r²SCAN gives a neutral Si vacancy (14-fold site) in Ti3TaGe2Si6 (space group C222) (24-atom cell) an electronic density of states near the Fermi level (within about 0.4 eV) of 0.416 states/eV per atom.
r²SCAN gives Te-site Cl (Cl_Te) (3-fold site) in Mo3Te4 (space group R-3, #148) (site fraction 1/16) a substitution energy E_sub of -1.10 eV.
r²SCAN gives Sc4SbTeS2 (space group P2/m) an average distance between S and its 6 nearest neighbours of 2.625 Å.
HSE predicts that the (110) surface of LaYAgAl (space group P4mm) (10.1 Å film) has a calculated band gap of 0.00 eV.
r²SCAN gives a neutral Pt antisite on the Si site (Pt_Si) (4-fold site) in Sr2Pt4Si3 (space group C2, #5) (36-site supercell) (remark: doubtful: the cells may differ in a second way, such as a distortion that only some of them made, so their differences needn't come from the stated change) an electronic density of states near the Fermi level (within about 0.4 eV) of 0.424 states/eV per atom.
r²SCAN predicts that the (001) surface of ZnVO3 (space group P-1) (5.0 Å film) has an E_surf of 0.54 J m-2.
vdW-DF-cx predicts that a CoAuIn(11-20) slab (space group P3m1, #156) (8.9-Å-thick slab) has an electronic density of states near the Fermi level (within about 0.2 eV) of 0.880 states/eV per atom, a spin polarization near E_F of -47.90 % and a largest atomic spin magnetic moment of 1.558 μB.
EAM (force field) gives W4Pt5Cu (space group P4/mmm, #123) (remark: without LO-TO splitting) a highest phonon wavenumber at q = 0 (without LO–TO splitting) of 194 cm⁻¹.
GGA-PBEsol gives Rb2ZnAsH (space group P2_1/m, #11) a Voigt–Reuss–Hill shear modulus of 10.60 GPa, a modulus of elasticity (Hill average) of 26.93 GPa, a ν_H of 0.270, a longitudinal wave speed c_L in a polycrystal of 3.000 km/s and a transverse acoustic velocity v_T in polycrystalline form of 1.683 km/s.
GGA-PBEsol predicts that Co2NiAl3 (space group P4/mmm, #123) has an electronic density of states near the Fermi level (within about 0.2 eV) of 0.580 states/eV per atom.
rev-vdW-DF2 gives an ultrathin sheet of PbO (space group Pnma, #62) (thickness of 2 layers) a conduction band minimum below the vacuum level of 2.79 eV.
SOGGA gives an Y2AuAg3(110) slab (space group P4mm, #99) (7.8-Å-thick slab) an electronic density of states near the Fermi level (within about 0.2 eV) of 0.701 states/eV per atom.
GGA-PBEsol predicts that the (111) surface of K2NiF6 (space group Fm-3m) (14.0 Å film) has a calculated E_g^dir of 1.760 eV.
LDA gives B-site Ge (Ge_B) in Mg3BN3 (space group P4/mmm, #123) (site fraction 1/8) a calculated widest gap in the density of states around E_F of 0.729 eV and a calculated energy gap between occupied and unoccupied states of 0.000 eV.
HSE gives Al-site Cd (Cd_Al) in β1-Cu3Al (site fraction 1/8) an electronic density of states near the Fermi level (within about 0.4 eV) of 0.218 states/eV per atom.
PET-OMat-S (machine-learned potential) predicts that vanadium-site Ti (Ti_V) (site 2 of 3) in ScV3Ru4 (space group P4/mmm, #123) (site fraction 1/12) has a substitution energy E_sub of -1.07 eV.
GGA-PBEsol gives a neutral Pd-site vacancy (V_Pd) (site 1 of 3) in CrPd3 (space group Fmmm, #69) (32-atom host supercell, Pd-rich regime) an energy of formation of 1.77 eV.
HSE gives the (11-20) surface of Ba2AuP (space group R3m) (11.4 Å film) an E_surf of 0.42 J m-2.
HSE gives Ta-site Nb (Nb_Ta) in TiTaMoAl (space group P4mm, #99) (site fraction 1/8) (remark: doubtful: it includes the strain energy of another functional's geometry) a substitution energy E_sub of 0.01 eV.
r²SCAN predicts that Ti-site Hf (Hf_Ti) (14-fold site) in Ti5MoBi2 (space group I4/mmm, #139) (site fraction 1/20) has an a of 4.961 Å, a lattice constant c of 12.04 Å, an average nearest-neighbor distance at the 14-coordinate dopant site of 3.117 Å and a ΔV_atom/V_atom of 0.961 %.
r²SCAN predicts that WAs2 (space group C2/m, #12) has a calculated band gap of 0.00 eV.
GGA-PBEsol gives an ErPd2Si2(100) slab (space group I4/mmm, #139) (8.2-Å-thick slab) an electronic density of states near the Fermi level (within about 0.2 eV) of 1.823 states/eV per atom, a spin polarization near E_F of -68.34 % and a largest atomic spin magnetic moment of 2.535 μB.
HSE predicts that a neutral Co-site vacancy (V_Co) in Sc2Ru3Co (space group R-3m, #166) (24-atom simulation cell, with respect to the elemental phases) (remark: doubtful: it includes the strain energy of another functional's geometry) has an energy of formation of 1.97 eV.
r2SCAN+D3(BJ) predicts that a neutral native As interstitial (As_i) in In3Al2P2As3 (space group Imm2, #44) (30-site supercell) (remark: doubtful: the moment doesn't fit the electron count, so bands are partly filled on this k-mesh) has a calculated energy gap between occupied and unoccupied states of 0.000 eV.
vdW-DF2 gives GeSiC (space group I4_1md, #109) an electronic density of states near the Fermi level (within about 0.2 eV) of 0.088 states/eV per atom.
PET-OMat-S (machine-learned potential) predicts that the (100) surface of NiAu5 (space group C2/m) (4.4 Å film) (remark: doubtful: the cell's symmetry or starting geometry may have kept it from a lower structure) has an E_surf of 0.97 J m-2.
r²SCAN predicts that a PtO2(001) slab (space group Pa-3, #205) (12.3-Å-thick slab) has a conduction band minimum below the vacuum level of 6.55 eV.
BLYP gives a CaZnPH(11-20) slab (space group P6_3mc, #186) (7.9-Å-thick slab) (remark: doubtful: it includes the strain energy of another functional's geometry) an E_surf of 0.62 J m-2.
r²SCAN gives a Fr2TlAlF6(110) slab (space group Fm-3m, #225) (9.6-Å-thick slab) a calculated band gap of 4.83 eV.
GGA-PBEsol predicts that the (100) surface of SrPtAl2Si (space group I4mm) (8.4 Å film) has an E_surf of 1.21 J m-2.
r2SCAN+rVV10 predicts that Pb-site Mn (Mn_Pb) in PbO2 (space group Pnma, #62) (site fraction 1/8) has an electronic density of states near the Fermi level (within about 0.4 eV) of 0.117 states/eV per atom, a spin polarization near E_F of 70.08 %, a total spin magnetic moment of the cell of 2.953 μB and a largest atomic spin magnetic moment of 2.516 μB.
r²SCAN predicts that Te-site Bi (Bi_Te) (site 4 of 4) in HgZn3Te4 (space group R3m, #160) (site fraction 1/16) has an a of 4.390 Å, a lattice constant c of 43.58 Å, an average nearest-neighbor distance at the 4-coordinate dopant site of 2.672 Å and a ΔV_atom/V_atom of 0.294 %.